crystal	space group	case	method	calculated band gap [eV]
Ti2TaNbCo8	R3m	+1.5% uniaxial strain along [11-20]	r2SCAN meta-GGA	0.00
GeSb<sub>2</sub>S<sub>2</sub>Te<sub>2</sub>	I-4m2	-	DFT (PBEsol)	0.00